OH-terminated amorphous SiO$_2$ (4.1 OH nm⁻²), band of the rock of CH3 bonded to N (mixed with the rock of CH3 bonded to C; the higher in wavenumber of 2 such; 2 modes per cell) at the reacting site after the step O-H* + O-Hf(NEtMe)3* → (O)2Hf(NEtMe)2* + HNEtMe (earlier: Hf(NEtMe)4 binds at O-H and loses NEtMe as HNEtMe), slab model with a cell area of 1.5 nm² | r²SCAN+rVV10 (remark: one small patch, and a learned potential made the glass; the product may have lower forms) | relative weight of the specified vibration in the band: 31 %